Task: estimate the DFT (PBEsol) result for V<sub>12</sub>Mo<sub>2</sub>SiGe (Fm-3, No. 202).
Answer: cell volume per atom 13.3 A^3/atom

Task: estimate the MACE-MPA-0 (machine-learned potential) result for AuCu<sub>2</sub>Zn intermetallic (I-4m2, No. 119) (remark: without LO-TO splitting).
Answer: top zone-centre optical mode 186 cm-1

Q: What does PET-MAD-S 1.6 (machine-learned potential) give for ZrInAl<sub>2</sub> intermetallic (I-4m2, No. 119)?
A: The G<sub>VRH</sub> is 73.09 GPa, the Hill-averaged Young's modulus is 173.6 GPa, the elastic constant C<sub>11</sub> is 176.8 GPa, the elastic constant C<sub>12</sub> is 72.12 GPa, the elastic constant C<sub>13</sub> is 42.01 GPa and the elastic constant C<sub>33</sub> is 171.3 GPa.

Task: estimate the optB88-vdW result for Zn substituting for Ni in LaZr2NiN4 (Cmcm) (1 in 4) (remark: doubtful: it includes the strain energy of another functional's geometry).
Answer: substitutional energy 0.01 eV